DFT results

GeHf₃O₈ (C2) by PBEsol → m_e* 0.71 m₀
TaSbO₅ (I4mm) by LDA (remark: doubtful) → hole conductivity effective mass (directional harmonic mean) 1.470 m₀
HgPbI₄ (R3̄m) by r²SCAN+rVV10 → formation energy per atom -0.78 eV per atom
AlGaSc₂N₄ (Imm2) by PET-MAD-S 1.6 (machine-learned potential) → formation energy per atom -1.43 eV per atom
cubic PbHfO3 (Pm-3m) by RPBE → lowest zone-center optical phonon frequency (negative if imaginary) -106.8 cm^-1
SnZnCu₂S₃Se (P1), uniaxial [010] strain of +3.6% by PBEsol → strain-induced change in total energy 4.045 meV atom⁻¹, uniaxial stress (tension positive) 1.882 GPa
Zn₂MgS₂Se (P3m1) by r²SCAN+D3(BJ)-ATM → volume 21.4 Å^3/atom
TiGeO₄ (Cmmm), external pressure of 2.5 GPa by PBEsol → largest O–ligand distance in the first coordination shell 1.976 Å, relative volume variation -1.075 %